Calculated properties

Calculations on pyrochlore Lu₂Sn₂O₇ with G0W0 with spin-orbit coupling yield a calculated band-gap energy of 4.98 eV. With r²SCAN+rVV10, we obtain for Hg4CdTeSe4 [I-4m2] a calculated band-gap energy of 0.00 eV. With DD-RSH-CAM with spin-orbit coupling, we obtain for Sr₃Ga₂O₆ [I4/mmm] a calculated band-gap energy of 4.33 eV. With r²SCAN+rVV10, we obtain for In₂AlSb₃ [I-4m2] a calculated band-gap energy of 0.69 eV. Calculations on Ni₁₅Ti₄O₂₄ [P-3m1] with r²SCAN+U yield a calculated band-gap energy of 1.69 eV. With HSE06 hybrid DFT, we obtain for Y₂O₂(SeO₃) [P2₁/c] a calculated band-gap energy of 5.79 eV. Calculations on Ag₃MnF₇ [P4/mnc] with HSE06 hybrid DFT yield a calculated band-gap energy of 2.51 eV. Calculations on Ag₂HgGeTeSe₃ [Cm] with r2SCAN meta-GGA yield a calculated band-gap energy of 0.00 eV.